First-principles data

Within r2SCAN+U, Sr<sub>3</sub>NiRhO<sub>6</sub> (R-3c) is found to have a net spin moment of 0.09 Bohr magnetons per atom.
Within r2SCAN meta-GGA, Y<sub>3</sub>Ni<sub>13</sub>B<sub>2</sub> (P6/mmm) is found to have a net spin moment of 0.00 Bohr magnetons per atom. Experiment gives Y3Ni13B2 (phase not stated) a saturation moment per atom of 0.0139 μB (5 K, in 5 T, weak ferromagnetism).
VS<sub>3</sub> (P2<sub>1</sub>/m) was studied in r2SCAN+rVV10, where its net spin moment equals 0.03 Bohr magnetons per atom.
MnGaGe (P4/nmm) was studied in r2SCAN meta-GGA, where its net spin moment equals 0.00 Bohr magnetons per atom. When MnGaGe (P4/nmm) is measured, the saturation moment per atom is 0.553 μB (Cu2Sb type).
GdAlO<sub>3</sub> (gadolinium aluminate) (R-3c) was studied in r2SCAN meta-GGA, where its net spin moment equals 0.00 Bohr magnetons per atom.
Ti<sub>4</sub>O<sub>5</sub> (I4/m) was studied in r2SCAN+U, where its net spin moment equals 0.00 Bohr magnetons per atom.
Within r2SCAN meta-GGA, Ba<sub>2</sub>V<sub>3</sub>O<sub>9</sub> (P2<sub>1</sub>) is found to have a net spin moment of 0.00 Bohr magnetons per atom.
C2H5CuO4P (P21/c) was studied in r2SCAN+rVV10, where its net spin moment equals 0.00 Bohr magnetons per atom.
Mn<sub>3</sub>(PO<sub>4</sub>)<sub>2</sub> (manganese(II) phosphate) (P2<sub>1</sub>/c) was studied in r2SCAN+U, where its net spin moment equals 0.38 Bohr magnetons per atom.
Within r2SCAN meta-GGA, YbAgSi (P-62m) is found to have a net spin moment of 0.15 Bohr magnetons per atom.
Within r2SCAN+U, Cs2Ni(NO3)4 (P-1) is found to have a net spin moment of 0.11 Bohr magnetons per atom.
In<sub>6</sub>IrO<sub>12</sub> (R-3) was studied in r2SCAN meta-GGA, where its net spin moment equals 0.00 Bohr magnetons per atom.
Mg<sub>6</sub>CrVO<sub>8</sub> (P4/mmm) was studied in r2SCAN meta-GGA, where its net spin moment equals 0.00 Bohr magnetons per atom.
Within r2SCAN meta-GGA, Pu<sub>4</sub>Fe<sub>3</sub>Al<sub>16</sub> (P4/mmm) is found to have a net spin moment of 0.06 Bohr magnetons per atom.
TaNbS4 (Pm) was studied in r2SCAN+rVV10, where its net spin moment equals 0.00 Bohr magnetons per atom.
Within r2SCAN+U, Sr4Fe4O11 (Cmmm) is found to have a net spin moment of 0.00 Bohr magnetons per atom.